Within AM05, SrMgO4 (C2, no. 5) (under biaxial strain of +1.5% in the (100) plane, other dimensions fixed) is found to have an orientationally averaged effective hole mass (harmonic average) of 1.946 mₑ. Pb4Cd2TeSSe4 (C2, no. 5) (under biaxial strain of +1.6% in the (100) plane, other dimensions fixed) was studied in DFT-PBEsol (remark: doubtful: the gap is so narrow that the bands may be inverted), where its orientationally averaged effective hole mass (harmonic average) equals 0.240 mₑ. Rb3ClBr2 (P-3m1) was studied in DFT-r2SCAN, where its orientationally averaged effective hole mass (harmonic average) equals 1.985 mₑ, its GH equals 7.45 GPa, its VRH Young's modulus equals 19.14 GPa, its elastic stiffness c11 equals 24.35 GPa and its elastic stiffness c12 equals 8.16 GPa. InGaAl4Se6 (Cm, no. 8) (+1.12% shear deformation between [010] and [001]) was studied in BLYP+D3, where its orientationally averaged effective hole mass (harmonic average) equals 1.300 mₑ. Within r2SCAN+rVV10, C6N6O3 (P21) (+1.5% biaxial strain in the (001) plane) (remark: doubtful) is found to have an orientationally averaged effective hole mass (harmonic average) of 4.631 mₑ. Within DFT-PBEsol, Ba5P4 (Cmce) is found to have an orientationally averaged effective hole mass (harmonic average) of 0.647 mₑ. Within rev-vdW-DF2, CrSCl (Pmmn) (-1% biaxial strain in the (001) plane) is found to have an orientationally averaged effective hole mass (harmonic average) of 0.400 mₑ, a maximum local spin moment of 2.873 μ_B, a magneto-crystalline anisotropy energy per atom (positive values indicate an easy axis) of -0.013 meV atom⁻¹, a magnetocrystalline anisotropy energy per unit volume (positive values favor an easy axis) of -0.107 MJ/m³, a μ_orb of the most magnetic element of -0.020 μ_B and a strain energy per atom of 1.967 meV atom⁻¹. Within DFT-HSE06, BaSrLa2CoTe2O12 (R3, no. 146) is found to have an orientationally averaged effective hole mass (harmonic average) of 5.136 mₑ and a maximum local spin moment of 2.707 μ_B. Within DFT-PBEsol, SrCaHf2O6 (I-42m, no. 121) is found to have an orientationally averaged effective hole mass (harmonic average) of 0.941 mₑ. Within rev-vdW-DF2, PbCdSe2 (Pmmn, no. 59) (remark: doubtful: the gap is so narrow that the bands may be inverted) is found to have an orientationally averaged effective hole mass (harmonic average) of 0.221 mₑ. Within DFT-r2SCAN, AlSr2NbO6 (P4/mmm, no. 123) (remark: doubtful) is found to have an orientationally averaged effective hole mass (harmonic average) of 1.374 mₑ. Within DFT-PBEsol, BaCa4Te3Se2 (Cm, no. 8) is found to have an orientationally averaged effective hole mass (harmonic average) of 0.364 mₑ. Within MGGAC, CuTaF6 (P42/mcm, no. 132) (remark: doubtful) is found to have an orientationally averaged effective hole mass (harmonic average) of 5.115 mₑ. C4H20B4Cl2N2O6 (P-1, no. 2) (+1.6% strain applied along the [010] axis) was studied in r2SCAN+D3(BJ) (remark: doubtful), where its orientationally averaged effective hole mass (harmonic average) equals 6.797 mₑ. Within SCAN, monoclinic magnesium tungstate (-1.5% strain along the [010] axis, no transverse cell relaxation) (remark: doubtful) is found to have an orientationally averaged effective hole mass (harmonic average) of 3.847 mₑ. C32H34N2O2S2 (P-1, no. 2) (under 4.5 GPa pressure) was studied in rVV10 (remark: doubtful: the cell isn't fully relaxed), where its orientationally averaged effective hole mass (harmonic average) equals 5.680 mₑ. α-PbO2-type tin dioxide (Pbcn, no. 60) was studied in SOGGA (remark: doubtful), where its orientationally averaged effective hole mass (harmonic average) equals 2.174 mₑ. GaAl4PAs4 (R3m, no. 160) (same cell size and shape as InAl4PAs4) was studied in DFT-PBEsol, where its orientationally averaged effective hole mass (harmonic average) equals 0.193 mₑ. Within DFT-PBEsol, Ag2AlGaSe4 (I-4, no. 82) ((001) plane strained biaxially by -0.8%) is found to have an orientationally averaged effective hole mass (harmonic average) of 0.222 mₑ, a strain energy per atom of 0.574 meV atom⁻¹ and a half-trace of the in-plane stress tensor (compression negative) of -0.458 GPa. thallium lead trichloride (Pnma, no. 62) was studied in DFT-PBEsol, where its orientationally averaged effective hole mass (harmonic average) equals 0.806 mₑ. Within DFT (LDA), LiCd2AlSe4 (I-4) is found to have an orientationally averaged effective hole mass (harmonic average) of 0.378 mₑ. Within DFT-PBEsol, Ca2LuAgTe4 (P2/m, no. 10) (remark: doubtful: the gap is so narrow that the bands may be inverted) is found to have an orientationally averaged effective hole mass (harmonic average) of 0.390 mₑ. Pb4Zr3O10 (I4/mmm, no. 139) was studied in TASK, where its orientationally averaged effective hole mass (harmonic average) equals 0.722 mₑ and its median of the optical transition energies equals 7.328 eV. Within optB88-vdW, CdP2 (Pna21) (+1% biaxial strain in the (100) plane) is found to have an orientationally averaged effective hole mass (harmonic average) of 0.555 mₑ.